{"compound": "H-terminated Si(111) (one H per top-layer Si atom)", "system": "F atom (in CHF2; bonded to C; one of 2 alike) of reacted CF2 (turned into CHF2 (with H from the slab, on Si)), surface concentration Γ = 0.87 nm⁻²", "method": "PBEsol ΔSCF on r2SCAN+rVV10 geometries", "remark": "other products may be lower", "F 1s XPS peak position on a binding-energy scale zeroed at the adsorbate-free surface's vacuum level and calibrated with one measured line [eV]": 691.25}
{"compound": "bare W(110) surface", "system": "tetrakis(dimethylamido)hafnium adsorbed on a full inhibitor layer of iodoethane (bound by EtI → C2H4* + I* + ½ H2; 2.7 per nm²), in-plane cell area 1.48 nm²", "method": "rev-vdW-DF2//r2SCAN+rVV10", "remark": "not checked against measurements", "molecular E_ads, negative for exothermic adsorption [eV]": -0.67}
{"compound": "reaction Mo(CH3C(CH2)(CH3)N)((CH3)3CN)* → Mo((CH3)3CN)* + CH3C(CH2)(CH3)N* on Si-terminated Mo3Si(110)", "method": "RPBE//rev-vdW-DF2", "intrinsic activation energy of the surface step, from the adsorbed reactant [eV]": 0.92}
{"compound": "bare MgO(100)", "system": "reaction Mg(hfac)* + Hhfac(g) → Mg(hfac)2* + H* (on O) at a top Mg atom (originally bonded to 5 O), 1.41 nm² cell", "method": "RPBE//r2SCAN+rVV10", "remark": "not checked against measurements; a state may be metastable; crowded by its periodic images", "ligand uptake energy (negative = exothermic) [eV]": -0.50}